First-principles data

clean W(110) surface, reaction PC4H11O3* → PC4H10O2* + HO* at a full inhibitor layer of butylphosphonic acid (bound by BuPO3H2 → PC4H10O3* + ½ H2; 5.4 per nm²), surface cell area 1.48 nm² / transition-state theory on r2SCAN+rVV10 (remark: this method missed its lab check on layers' densities and losses; an unconfirmed saddle; other bonds change too; the initial surface has a lower form; with estimated vibrations) / Arrhenius parameter Ea for the forward rate constant at 250 °C 0.64 eV / common logarithm of the preexponential factor (in s⁻¹) of the forward rate constant at 250 °C 13.7 / log10 k_fwd (k_fwd in s⁻¹) at 250 °C 7.5 / log10(r_fwd / s⁻¹) per site at 250 °C, reverse reaction neglected 7.5
amorphous SiO2 with 4.1 OH/nm², reaction C5H9O2* + H* → tBuCOOH at a full inhibitor layer of pivalic acid (bound by tBuCOOH + OH* → C5H9O2* + H2O; 2.8 per nm²), surface cell area 1.45 nm² / transition-state theory on rev-vdW-DF2//r2SCAN+rVV10 (remark: r2SCAN+rVV10 missed its lab check on layers' densities and losses; an approximate top, which may be no true saddle; an unconfirmed saddle; one patch of a glass that a learned potential made; the saddle covers only part of the step; the slab has a lower form; with estimated vibrations) / Arrhenius parameter Ea for the forward rate constant at 250 °C 1.02 eV / log10 k_fwd (k_fwd in s⁻¹) at 250 °C 3.4 / log kb (base 10, backward reaction, s⁻¹) at 250 °C 11.5
amorphous Al2O3 with 7.2 OH per nm², reaction C3H9OSi* + H* → C3H10OSi at a full inhibitor layer of hexamethyldisilazane (bound by SiMe3(NHSiMe3) + H* → SiC3H9* + SiC3H11N; 2.7 per nm²), 1.11 nm² cell / transition-state theory on ωB97M-V//r2SCAN+rVV10 (remark: r2SCAN+rVV10 missed its lab check on layers' densities and losses; one patch of a glass that a learned potential made; the slab has a lower form) / Arrhenius parameter Ea for the forward rate constant at 250 °C 0.45 eV / log10 k_fwd (k_fwd in s⁻¹) at 250 °C 8.7 / log kb (base 10, backward reaction, s⁻¹) at 250 °C 11.5 / Arrhenius activation energy for product desorption into the gas phase at 250 °C 1.08 eV / decadic logarithm of the rate constant for release of the gaseous product from the surface in s⁻¹ at 250 °C 8.3
NH2/NH-terminated amorphous Si3N4 (4.3 NH2/nm², 4.3 NH/nm²), reaction C2H5S2* → C2H4S + S* + H* at a full inhibitor layer of 1,2-ethanedithiol (bound by ethanedithiol + NH2* → C2H5S2* + NH3; 3.4 per nm²), surface cell area 1.16 nm² / transition-state theory on rev-vdW-DF2//r2SCAN+rVV10 (remark: r2SCAN+rVV10 missed its lab check on layers' densities and losses; its edge-sharing tetrahedra may be unusually reactive; one patch of a glass that a learned potential made; other bonds change too; the reference surface relaxed to a lower form; the slab has a lower form) / Arrhenius parameter Ea for the forward rate constant at 250 °C 1.98 eV / log10 k_fwd (k_fwd in s⁻¹) at 250 °C -6.7 / log kb (base 10, backward reaction, s⁻¹) at 250 °C -0.4 / Arrhenius activation energy for product desorption into the gas phase at 250 °C 0.44 eV / decadic logarithm of the rate constant for release of the gaseous product from the surface in s⁻¹ at 250 °C 11.4